Computed values

Formula  Symmetry  Theory  Real permittivity ε′ at 633 nm  ε_2 at 633 nm
Sn4Pd15Ti  P4/mmm  r²SCAN  -8.0  37
Zn3Au4  R-3m  r²SCAN  -20  6.6
AuCu3Mg4  P4/mmm  r²SCAN  -21  16
Ir3Ge2  Cmcm  r²SCAN  10  20
Ga3Au2Sc3  P-62m  r²SCAN  -6.2  16
Pd2Ca2P  C2/c  r²SCAN  3.0  14
AgPtPdSb  F-43m  r²SCAN  3.0  8.1
Ir5Ru  P4/mmm  r²SCAN  -23  39
Sn2Al4NiCa2  I4/mmm  r²SCAN  18  22
IrRhRuV  Pmmm  r²SCAN  -1.2  54
Cu2Ba  I4_1/amd  r²SCAN  -9.0  14
Cu2Ni3Sc4  C2/m  r²SCAN  -1.1  15